First-principles data

A V_{Ga}⁰ center in tetragonal BaZn3Ga (I4mm) (pure-element reservoirs, 25-atom supercell) was studied in DFT-LDA (remark: doubtful: it includes the strain energy of another functional's geometry), where its E_form equals 1.53 eV. A V_{Se}⁰ center in orthorhombic WSSe (Pmma) (pure-element reservoirs, 24-atom supercell) was studied in HSE06+D3(BJ) (remark: doubtful: it includes the strain energy of another functional's geometry), where its E_form equals 3.84 eV. A H_{i}⁰ center in monoclinic Zr5SnSb2 (C2/c) (pure-element reservoirs, 32-atom supercell) was studied in hybrid DFT (HSE06) (remark: doubtful: it includes the strain energy of another functional's geometry), where its E_form equals -0.12 eV. Within optB88-vdW, a V_{Ru}⁰ center (site 3 of 3) in orthorhombic Ru7IrSi8 (Fmmm) (pure-element reservoirs, 32-atom supercell) (remark: doubtful: it includes the strain energy of another functional's geometry) is found to have an E_form of 1.10 eV. Within PET-OMat-S (machine-learned potential), a Si_{i}⁰ center in hexagonal Ti4SiC2As (P-6m2) (pure-element reservoirs, 32-atom supercell) is found to have an E_form of 0.60 eV. An Al_{Au}⁰ center (13-fold site) in triclinic MgAu8Al2 (P-1) (pure-element reservoirs, 33-atom supercell) was studied in DFT (r2SCAN), where its E_form equals -0.17 eV. A neutral P vacancy (site 1 of 2) in Y8P3S4 (C2/m) (30-atom cell, from the pure elements) was studied in r2SCAN+SOC, where its E_form equals 4.24 eV. A neutral O vacancy (site 6 of 8) in Na2Te3Mo3O16 (C2) (24-atom cell, from the pure elements) was studied in hybrid DFT (HSE06) (remark: doubtful: the run may have ended in a false, metastable or unconverged electronic or spin state), where its E_form equals 2.44 eV. A V_{Cu}⁰ center (site 1 of 5) in tetragonal Cu14ZnIn (P4/mmm) (pure-element reservoirs, 32-atom supercell) was studied in r2SCAN+SOC (remark: doubtful: it includes the strain energy of another functional's geometry), where its E_form equals 1.17 eV. A Ga_{Te}⁰ center (next to 1 Ga and 5 In) in tetragonal ordered In0.625Ga0.375Te (I4/mmm) (pure-element reservoirs, 32-atom supercell) was studied in BLYP (remark: doubtful: it includes the strain energy of another functional's geometry), where its E_form equals 0.48 eV. Within DFT (PBEsol), a Pd_{Ag}⁰ center (8-fold site) in orthorhombic PdAgO3 (Cmmm) (pure-element reservoirs, 30-atom supercell) is found to have an E_form of -0.08 eV. Within DFT (r2SCAN), an Au_{Zn}⁰ center in tetragonal NiAu2Zn (P4/mmm) (pure-element reservoirs, 32-atom supercell) is found to have an E_form of 1.09 eV. A V_{Sn}⁰ center in a sheet of ZrTiSnS6 (pure-element reservoirs, 36-atom supercell) was studied in PET-OMAD-S (machine-learned potential) (remark: doubtful), where its E_form equals 2.51 eV. Within DFT-LDA, a neutral Cu interstitial in Zn3Se2Te (P3m1) (24-atom cell, from the pure elements) (remark: doubtful: it includes the strain energy of another functional's geometry) is found to have an E_form of 2.00 eV. Within DFT (r2SCAN), a V_{S}⁰ center in rhombohedral CsScS2 (R-3m) (pure-element reservoirs, 28-atom supercell) is found to have an E_form of 4.67 eV. Within DFT (PBEsol), a V_{O}⁰ center (next to 1 Ni and 2 U) in β-UNiO4 (pure-element reservoirs, 24-atom supercell) is found to have an E_form of 3.30 eV. A P_{As}⁰ center (site 2 of 5) in monoclinic Ga6Al2P3As5 (Pm) (pure-element reservoirs, 32-atom supercell) was studied in DFT-LDA (remark: doubtful: it includes the strain energy of another functional's geometry), where its E_form equals -0.15 eV. A V_{Se}⁰ center in orthorhombic ordered ScSe0.25S0.75 (Cmmm) (pure-element reservoirs, 32-atom supercell) was studied in DFT (r2SCAN), where its E_form equals 3.83 eV. Within DFT-LDA, a V_{P}⁰ center in rhombohedral BSiPN4 (R3) (pure-element reservoirs, 49-atom supercell) (remark: doubtful: it includes the strain energy of another functional's geometry) is found to have an E_form of 8.12 eV. An Au_{Ni}⁰ center in cubic ScNi4Au (F-43m) (pure-element reservoirs, 24-atom supercell) was studied in DFT (r2SCAN), where its E_form equals 0.23 eV. Within hybrid DFT (HSE06), a V_{Hf}⁰ center (site 3 of 4) in monoclinic Hf4Zr4C7N (Cm) (pure-element reservoirs, 48-atom supercell) (remark: doubtful: it includes the strain energy of another functional's geometry) is found to have an E_form of 10.96 eV. A V_{Ta}⁰ center in tetragonal Ti2TaSn (P4_2/mmc) (pure-element reservoirs, 32-atom supercell) was studied in vdW-DF2 (remark: doubtful: it includes the strain energy of another functional's geometry), where its E_form equals 0.17 eV. A V_{W}⁰ center in tetragonal ordered W0.5Mo2.5Al (P-4m2) (pure-element reservoirs, 32-atom supercell) was studied in DFT (PBEsol), where its E_form equals 3.43 eV. A V_{Mn}⁰ center in cubic Mn3Ir (Pm-3m) (in the manganese-rich limit, using a cell of 32 atoms) was studied in DFT (r2SCAN) (remark: doubtful: the cells may differ in a second way, such as a distortion that only some of them made, so their differences needn't come from the stated change), where its E_form equals 0.97 eV. A V_{Sb}⁰ center in monoclinic Bi2Sb2SeTe5 (C2/m) (pure-element reservoirs, 40-atom supercell) was studied in DFT-LDA, where its E_form equals 1.91 eV. Within SevenNet-0 (machine-learned potential), a V_{Cl}⁰ center in rhombohedral K5F4Cl (R-3m) (pure-element reservoirs, 40-atom supercell) is found to have an E_form of 1.86 eV. A V_{Zn}⁰ center in orthorhombic RbKZnGe (Amm2) (pure-element reservoirs, 32-atom supercell) was studied in AM05 (remark: doubtful: it includes the strain energy of another functional's geometry), where its E_form equals 1.06 eV. Within SevenNet-0 (machine-learned potential), a V_{Rb}⁰ center in cubic Cs2RbGaF6 (Fm-3m) (pure-element reservoirs, 40-atom supercell) is found to have an E_form of 3.96 eV. Within PET-MAD-S 1.6 (machine-learned potential), a neutral As-on-Ga antisite (site 1 of 2) in In2Ga2N3As (Cm) (32-atom cell, from the pure elements) is found to have an E_form of 3.24 eV. Within PET-OMat-S (machine-learned potential), a neutral Al vacancy (site 2 of 2) in Nb12InAl3 (Pmmm) (32-atom cell, from the pure elements) is found to have an E_form of 3.60 eV. A V_{Si}⁰ center (site 7 of 8) in monoclinic TiPt4Pd3Si8 (Pm) (pure-element reservoirs, 32-atom supercell) was studied in hybrid DFT (HSE06) (remark: doubtful: it includes the strain energy of another functional's geometry), where its E_form equals 1.37 eV. Within r2SCAN+D3(BJ), a Ga_{Pt}⁰ center in rhombohedral Mg2PtGaO6 (R3) (pure-element reservoirs, 40-atom supercell) is found to have an E_form of -1.88 eV.